Computed values

CdFeNpO6 (P42nm, no. 102) / r²SCAN+U / mean Bader basin volume V_Bader of Cd: 13.7 Å^3 / mean Bader basin volume V_Bader of Fe: 7.8 Å^3 / mean Bader basin volume V_Bader of Np: 13.3 Å^3 / mean Bader basin volume V_Bader of O: 13.3 Å^3
Sc10Al3Sb3 (P-62m, no. 189) / r2SCAN / mean Bader basin volume V_Bader of Sc: 14.5 Å^3 / mean Bader basin volume V_Bader of Al: 34.0 Å^3 / mean Bader basin volume V_Bader of Sb: 36.9 Å^3
denningite-type MnTe2O5 / r²SCAN+U / mean Bader basin volume V_Bader of Mn: 10.0 Å^3 / mean Bader basin volume V_Bader of Te: 20.9 Å^3 / mean Bader basin volume V_Bader of O: 14.2 Å^3
Co2Rh5Ir3 (C2/m) / r2SCAN / mean Bader basin volume V_Bader of Co: 10.1 Å^3 / mean Bader basin volume V_Bader of Rh: 13.8 Å^3 / mean Bader basin volume V_Bader of Ir: 15.0 Å^3
Tl3Fe2S4 (Pnma) / r2SCAN / mean Bader basin volume V_Bader of Tl: 29.7 Å^3 / mean Bader basin volume V_Bader of Fe: 12.0 Å^3 / mean Bader basin volume V_Bader of S: 28.3 Å^3
Pd4SbTe (Cmc21) / r2SCAN / mean Bader basin volume V_Bader of Pd: 18.1 Å^3 / mean Bader basin volume V_Bader of Sb: 18.4 Å^3 / mean Bader basin volume V_Bader of Te: 27.5 Å^3
CdIBr2 (P-1) / r²SCAN+rVV10 / mean Bader basin volume V_Bader of Cd: 16.9 Å^3 / mean Bader basin volume V_Bader of I: 48.0 Å^3 / mean Bader basin volume V_Bader of Br: 35.2 Å^3
Pd3PtSb (C2/m, no. 12) / r2SCAN / mean Bader basin volume V_Bader of Pd: 15.8 Å^3 / mean Bader basin volume V_Bader of Pt: 18.1 Å^3 / mean Bader basin volume V_Bader of Sb: 16.6 Å^3
Zr4W3 (P6/mmm, no. 191) / r2SCAN / mean Bader basin volume V_Bader of Zr: 17.4 Å^3 / mean Bader basin volume V_Bader of W: 22.8 Å^3
C8H8N6O12 (P-1, no. 2) / r²SCAN+rVV10 / mean Bader basin volume V_Bader of C: 6.7 Å^3 / mean Bader basin volume V_Bader of H: 6.0 Å^3 / mean Bader basin volume V_Bader of O: 15.9 Å^3 / mean Bader basin volume V_Bader of N: 8.2 Å^3
La2Cu2Al3 (C2/m, no. 12) / r2SCAN / mean Bader basin volume V_Bader of La: 24.7 Å^3 / mean Bader basin volume V_Bader of Cu: 22.6 Å^3 / mean Bader basin volume V_Bader of Al: 16.8 Å^3
CaTh(PO4)2 (P-1) / r2SCAN / mean Bader basin volume V_Bader of Ca: 11.7 Å^3 / mean Bader basin volume V_Bader of Th: 16.6 Å^3 / mean Bader basin volume V_Bader of P: 2.7 Å^3 / mean Bader basin volume V_Bader of O: 13.8 Å^3
ScAgZnSn (Pmmm) / r2SCAN / mean Bader basin volume V_Bader of Sc: 11.8 Å^3 / mean Bader basin volume V_Bader of Ag: 21.7 Å^3 / mean Bader basin volume V_Bader of Zn: 17.6 Å^3 / mean Bader basin volume V_Bader of Sn: 25.6 Å^3
SiO2 (Cc) / r2SCAN / mean Bader basin volume V_Bader of Si: 2.7 Å^3 / mean Bader basin volume V_Bader of O: 19.0 Å^3
KCuPaSe4 (P21/m, no. 11) / r²SCAN+rVV10 / mean Bader basin volume V_Bader of K: 20.9 Å^3 / mean Bader basin volume V_Bader of Cu: 13.5 Å^3 / mean Bader basin volume V_Bader of Pa: 19.6 Å^3 / mean Bader basin volume V_Bader of Se: 30.0 Å^3
Mg2Ag2Bi (P4/mbm, no. 127) / r2SCAN / mean Bader basin volume V_Bader of Mg: 7.1 Å^3 / mean Bader basin volume V_Bader of Ag: 29.2 Å^3 / mean Bader basin volume V_Bader of Bi: 33.0 Å^3
Y12Ru3In2 (I4/mmm, no. 139) / r2SCAN / mean Bader basin volume V_Bader of Y: 21.5 Å^3 / mean Bader basin volume V_Bader of Ru: 38.2 Å^3 / mean Bader basin volume V_Bader of In: 47.6 Å^3
V6Cr2Ga (C2/m) / r2SCAN / mean Bader basin volume V_Bader of V: 12.4 Å^3 / mean Bader basin volume V_Bader of Cr: 14.2 Å^3 / mean Bader basin volume V_Bader of Ga: 17.0 Å^3
Pd6AlSe2 (I4mm, no. 107) / r2SCAN / mean Bader basin volume V_Bader of Pd: 16.9 Å^3 / mean Bader basin volume V_Bader of Al: 7.1 Å^3 / mean Bader basin volume V_Bader of Se: 22.0 Å^3
Nb2NiRh3 (Cmmm, no. 65) / r2SCAN / mean Bader basin volume V_Bader of Nb: 12.7 Å^3 / mean Bader basin volume V_Bader of Ni: 11.8 Å^3 / mean Bader basin volume V_Bader of Rh: 16.5 Å^3
Y8P3Te3S (R-3m) / r²SCAN+rVV10 / mean Bader basin volume V_Bader of Y: 18.6 Å^3 / mean Bader basin volume V_Bader of P: 32.3 Å^3 / mean Bader basin volume V_Bader of Te: 40.3 Å^3 / mean Bader basin volume V_Bader of S: 28.4 Å^3
CaGeSe2 (P4/mmm, no. 123) / r2SCAN / mean Bader basin volume V_Bader of Ca: 13.3 Å^3 / mean Bader basin volume V_Bader of Ge: 19.6 Å^3 / mean Bader basin volume V_Bader of Se: 32.3 Å^3
GdAg2In (Fm-3m) / r2SCAN / mean Bader basin volume V_Bader of Gd: 17.7 Å^3 / mean Bader basin volume V_Bader of Ag: 22.5 Å^3 / mean Bader basin volume V_Bader of In: 22.9 Å^3
LaMg6Zn2 (P4/mmm, no. 123) / r2SCAN / mean Bader basin volume V_Bader of La: 26.5 Å^3 / mean Bader basin volume V_Bader of Mg: 17.0 Å^3 / mean Bader basin volume V_Bader of Zn: 37.6 Å^3